First-principles data

With a search for surface states (r2SCAN+rVV10), we obtain for monoclinic CaDy$_{2}$Se$_{4}$ (No. 10) (remark: 4f levels left out) a calculated extension of empty surface states into the gap from the conduction band edge of 0.00 eV, a calculated extension of filled surface states into the gap from the valence band edge of 0.00 eV and a calculated total extent of surface states into the band gap of 0.00 eV. With HSE, we obtain for antifluorite Be$_{2}$Si a calculated band-gap energy of 0.00 eV.